## monoclinic HfO₂, substitutional Sc impurity at the Hf site paired with a substitutional Zr impurity at the Hf site, charge 0, spin 1/2, about C1 symmetry, nucleus: Hf with 7 O at 2.04 to 2.23 Å, 2.23 Å from the atom with the most spin
PBEsol on HSE06 geometries results
remark: the isotropic part lacks core polarization
Hf-177 isotropic HFCC: -10.7 MHz
¹⁷⁷Hf anisotropic hyperfine parameter b (A∥ = a + 2b): -0.36 MHz

## HfZrO₄ (Pc), substitutional Y impurity at the Zr site, polar orthorhombic phase, Hf and Zr in alternate (001) planes, charge 0, spin 1/2, about C1 symmetry, nucleus: Hf with 7 O at 2.03 to 2.28 Å, 4.53 Å from the atom with the most spin
r²SCAN on HSE06 geometries results
remark: a lower, rearranged state exists; the isotropic part lacks core polarization
Hf-177 isotropic HFCC: 0.43 MHz
¹⁷⁷Hf anisotropic hyperfine parameter b (A∥ = a + 2b): 1.94 MHz